Simulation summary

compound, case, functional, remark, ²⁹Si a_iso [MHz], silicon-29 dipolar hyperfine coupling constant (A∥ − A_iso)/2 [MHz]
diamond cubic silicon, "silver-hydrogen pair (Ag_Si–H_i), charge +1, spin 1/2, about C1 symmetry, nucleus: Si with 3 Si at 2.31 to 2.38 Å and 1 Ag at 2.40 Å, 4.16 Å from the atom with the most spin", DD-PBE0 on HSE06 geometries, the isotropic part lacks core polarization, -18.4, -11.1